{"compound": "Ni3Pt", "space_group": "Imm2, orthorhombic", "method": "r2SCAN", "reflectance (450 nm) [%]": 64, "reflectance (550 nm) [%]": 68, "reflectance (633 nm) [%]": 70, "reflectance (650 nm) [%]": 70}
{"compound": "Ge3PtTe4Y8", "space_group": "R-3m, rhombohedral", "method": "r²SCAN+rVV10", "electrons per atom (filled shells, Y 4d)": 2.0, "band centre from the Fermi level (filled shells, Y 4d) [eV]": -2.75, "electrons per atom (filled shells, Pt 5d)": 9.1, "band centre from the Fermi level (filled shells, Pt 5d) [eV]": -3.65, "electrons per atom (filled shells, Ge 4s)": 1.4, "band centre from the Fermi level (filled shells, Ge 4s) [eV]": -8.15}
{"compound": "P2SiSr", "space_group": "C2/c, monoclinic", "method": "r2SCAN", "distance to the next valence band [eV]": 0.00}
{"compound": "B3Co10Sn", "space_group": "Fm-3m, cubic", "method": "r2SCAN", "states at the Fermi level per eV per atom of its element (Co 3d)": 1.21, "states at the Fermi level per eV per atom of its element (Sn 5s)": 0.050, "states at the Fermi level per eV per atom of its element (Sn 5p)": 0.19, "states at the Fermi level per eV per atom of its element (B 2p)": 0.15}
{"compound": "Cu4MnZn15", "space_group": "P4/mmm, tetragonal", "method": "r2SCAN", "net magnetic moment [μB per atom]": 0.2}
{"compound": "Cl4CoLiNa", "space_group": "C2, monoclinic", "method": "r²SCAN+U+rVV10", "energy above hull [meV/atom]": 64, "density [g/cm³]": 2.46}
{"compound": "Cu2Sr4Zn3", "space_group": "C2/m, monoclinic", "method": "r2SCAN", "mean Bader basin volume (Sr) [Å³]": 27.2, "mean Bader basin volume (Cu) [Å³]": 24.0, "mean Bader basin volume (Zn) [Å³]": 29.5}
{"compound": "B4Mg3O16V5", "space_group": "P1, triclinic", "method": "r²SCAN+U", "electrons per atom (filled shells, V 3d)": 3.2, "band centre from the valence band top (filled shells, V 3d) [eV]": -2.60, "electrons per atom (filled shells, B 2p)": 1.0, "band centre from the valence band top (filled shells, B 2p) [eV]": -7.17, "electrons per atom (filled shells, O 2p)": 5.1, "band centre from the valence band top (filled shells, O 2p) [eV]": -5.36}